With DFT (LDA), we obtain for In3Ga2AlN6 (space group Cm) (-0.5% uniaxial strain along [001]) a hole effective mass mh* harmonically averaged over directions of 0.271 m_e.

Experiment gives unstrained SiC (6H, P63mc) a hole mass of 1 m_e. With DFT-PBE, we obtain for moissanite-6H (SiC) (-0.5% [112̄0] uniaxial strain) a hole effective mass mh* harmonically averaged over directions of 0.618 m_e, a strain-induced change in total energy of 0.386 meV/atom and a stress along the uniaxial loading direction (positive for tension) of -2.308 GPa.

Calculations on NaH₂PO₃Te (space group Cm, no. 8) with DFT-r2SCAN (remark: doubtful) yield a hole effective mass mh* harmonically averaged over directions of 1.142 m_e.

With DFT-PBEsol, we obtain for Cs₃Bi₂Br₉ (space group P3̄m1, no. 164) (+3% [11̄00] uniaxial strain) a hole effective mass mh* harmonically averaged over directions of 1.094 m_e, a strain-induced change in total energy of 1.332 meV/atom and a stress along the uniaxial loading direction (positive for tension) of 0.357 GPa.

Calculations on ScGaN₂ (space group R3̄m, no. 166) (using the ScAlN₂ cell parameters) with DFT-PBE yield a hole effective mass mh* harmonically averaged over directions of 0.617 m_e.

With DFT-PBE, we obtain for Na₂HgO₂ (space group I4/mmm, no. 139) ((001) plane strained biaxially by +2.4%, remaining dimensions unchanged) (remark: doubtful) a hole effective mass mh* harmonically averaged over directions of 1.961 m_e.

Calculations on BeBrCl (space group Pbam, no. 55) with r²SCAN+rVV10 yield a hole effective mass mh* harmonically averaged over directions of 1.874 m_e.

Calculations on Ge₅HfN₈ (space group Pm, no. 6) with DFT-PBE (remark: doubtful) yield a hole effective mass mh* harmonically averaged over directions of 1.631 m_e.

Calculations on LuCuO2 (space group R-3m) (at 1.5 GPa) with mBJ (remark: doubtful) yield a hole effective mass mh* harmonically averaged over directions of 3.256 m_e.

With DFT-PBE, we obtain for Mg3Zn4O7 (space group R3m) (R3m order with 29% unlike pairs) a hole effective mass mh* harmonically averaged over directions of 0.832 m_e.

Calculations on GeSi₁₃ (space group R3m, no. 160) with DFT-PBEsol yield a hole effective mass mh* harmonically averaged over directions of 0.210 m_e.

Calculations on CdZn₃S₄ (space group P3m1, no. 156) (ε_biax = +2% in the (0001) plane) with PW91 yield a hole effective mass mh* harmonically averaged over directions of 0.456 m_e.

Calculations on InAl₄BN₆ (space group P3m1, no. 156) with DFT-PBEsol yield a hole effective mass mh* harmonically averaged over directions of 0.896 m_e.

Experimentally, unstrained Se (trigonal, P3121) has a hole mass of 1.4 m_e (density-of-states). Calculations on gray Se (+1% [112̄0] uniaxial strain) with GLLB-SC (remark: doubtful) yield a hole effective mass mh* harmonically averaged over directions of 0.408 m_e.

With DFT-PBE, we obtain for Zn₆S₅Se (space group P3m1, no. 156) (ε_biax = +1.5% in the (0001) plane) a hole effective mass mh* harmonically averaged over directions of 0.425 m_e.

Calculations on α-GeSe (+1.5% strain along [001], no Poisson relaxation) with rev-vdW-DF2 yield a hole effective mass mh* harmonically averaged over directions of 0.377 m_e.

With DFT (LDA), we obtain for Sc₂In₃GaN₆ (space group Cm, no. 8) (ε_biax = -2.4% in the (001) plane) a hole effective mass mh* harmonically averaged over directions of 0.799 m_e.

Calculations on Ga₃AlP₄ (space group Amm2, no. 38) (under 3 GPa) with DFT (LDA) yield a hole effective mass mh* harmonically averaged over directions of 0.243 m_e.

Calculations on PbCaZr₂O₆ (space group P4/mmm, no. 123) with DFT-PBE (remark: doubtful) yield a hole effective mass mh* harmonically averaged over directions of 1.605 m_e.

Calculations on MnPSe₃ (space group R3̄, no. 148) with DFT (LDA) (remark: doubtful) yield a hole effective mass mh* harmonically averaged over directions of 1.266 m_e.

With PBE+D3(BJ), we obtain for Mo2SSe3 (space group P-3m1) a hole effective mass mh* harmonically averaged over directions of 0.935 m_e.

With DFT-PBE, we obtain for Mg₃CdZn₂O₆ (space group Cm, no. 8) (ε_biax = -2% in the (001) plane) (remark: doubtful) a hole effective mass mh* harmonically averaged over directions of 1.003 m_e.

With vdW-DF2, we obtain for Sc₃Al₂GaN₆ (space group Pmm2, no. 25) (using the Sc₃Al₂InN₆ cell parameters) a hole effective mass mh* harmonically averaged over directions of 0.455 m_e.

Calculations on Ca₂SrSnF₈ (space group P4mm, no. 99) with PBE+D3 yield a hole effective mass mh* harmonically averaged over directions of 1.461 m_e.